| compound | symmetry | system | method | remark | result |
|---|---|---|---|---|---|
| Ag6InAl | P4/mmm | neutral aluminum vacancy defect, 32 atoms per supercell | PBEsol | - | density of states within about 0.4 eV of the Fermi level 0.309 states/eV per atom |
| Si2CN4 | Pc | nickel incorporated on the silicon sublattice, 1 of 8 replaced | PBEsol | doubtful: the cell isn't fully relaxed | substitution energy 6.68 eV |
| U3Sb4 | I-43d | germanium incorporated on the antimony sublattice, doped with 12.5% germanium | MS0 | doubtful: the moment doesn't fit the electron count, so bands are partly filled on this k-mesh | net spin moment of the cell 13.28 μB; largest spin moment on one atom 2.227 μB |
| LiInSi2O6 | C2/c | Sb substituting for Si, 1 in 8 | HSE06 | doubtful | theoretical widest gap near the Fermi level 1.878 eV |
| TaNi5 | C2/m | (1 0 0)-oriented surface, t_film = 11.4 Å | HSE12s | - | theoretical band gap 0.00 eV |
| ScHfAg4 | P4/mmm | (110) surface, 9.9 Å film | HSE06 | - | theoretical band gap 0.00 eV |
| EuFe4Sb12 | Im-3 | - | r2SCAN | not the ground state | density of states within about 0.4 eV of the Fermi level 0.782 states/eV per atom; spin polarisation near the Fermi level 2.62 %; largest spin moment on one atom 6.821 μB |
| Mg2Cu3Ga | P63/mmc | - | MS0 | - | density of states within about 0.4 eV of the Fermi level 0.268 states/eV per atom |